According to r2SCAN, Pd5Te7 (palladium telluride) [C2/m] has a crystallographic density Dx of 8.09 g/cc, an E_hull (compound itself excluded from the hull) of 103 meV/atom, an E_coh per atom of 3.28 eV per atom and a DOS at the Fermi level of 0.51 per eV per atom.
According to r2SCAN, HoTiGe (holmium titanium germanide) [P4/nmm] has a formation energy of -0.81 eV per atom.